Simulation summary

Crystal	Symmetry	Case	Method	Remark	Result
ordered Y3Sc0.5Ga0.5N4	P2/m	-	r²SCAN	-	smallest first-neighbour distance of scandium 2.293 Å; maximum distance from Sc to its first-shell neighbors 2.361 Å
B-type Sc2O3	-	-	HSE	-	smallest first-neighbour distance of scandium 2.032 Å; maximum distance from Sc to its first-shell neighbors 2.360 Å
Sc2GaSb	Cmcm	-1.2% uniaxial deformation along [001]	r²SCAN	doubtful: the k-mesh, or the interpolation on it, may be too coarse	smallest first-neighbour distance of scandium 2.842 Å
ordered In0.6Sc0.4N	C2/m	-	r²SCAN	-	smallest first-neighbour distance of scandium 2.255 Å; maximum distance from Sc to its first-shell neighbors 2.313 Å
ordered GaSc0.5Al1.5N2P	Cm	-	HSE	-	smallest first-neighbour distance of scandium 2.065 Å; maximum distance from Sc to its first-shell neighbors 2.137 Å
ordered Ga0.4Sc0.6N	C2/m	-	r²SCAN	-	smallest first-neighbour distance of scandium 2.166 Å; maximum distance from Sc to its first-shell neighbors 2.268 Å
ScSbSe3	P2_1/m	-	HSE06+D3	-	smallest first-neighbour distance of scandium 2.698 Å; maximum distance from Sc to its first-shell neighbors 2.813 Å
Sc6Co3AsP2	C2	-	r²SCAN	-	smallest first-neighbour distance of scandium 2.637 Å; maximum distance from Sc to its first-shell neighbors 2.843 Å
Sc2BiSbSe6	Cm	-	HSE06+D3	-	smallest first-neighbour distance of scandium 2.628 Å; maximum distance from Sc to its first-shell neighbors 2.843 Å